Simulation summary

Task: estimate the PBEsol result for PbBiFeTiO6 (Imm2) (-1.5% biaxial strain in the (100) plane, other dimensions held).
Answer: hole effective mass (harmonic mean over directions) 1.823 m₀, maximum local spin moment 3.856 μB, E_strained − E_unstrained 4.613 meV/atom and avg. in-plane stress (+ = tension) -3.429 GPa

Q: What does revPBE give for NaLiNb₂O₆ (R3) ((112̄0) in-plane biaxial strain of -0.8%)?
A: The hole effective mass (harmonic mean over directions) is 3.211 m₀.

Q: What does PBE+D3(BJ) give for rutile SnO₂ ((001) in-plane biaxial strain of -0.8%)?
A: The hole effective mass (harmonic mean over directions) is 1.425 m₀, the E_strained − E_unstrained is 1.588 meV/atom and the avg. in-plane stress (+ = tension) is -2.293 GPa.

Task: estimate the LDA result for Ge4SSe3 (Pm) (at 1 GPa) (remark: doubtful).
Answer: hole effective mass (harmonic mean over directions) 0.487 m₀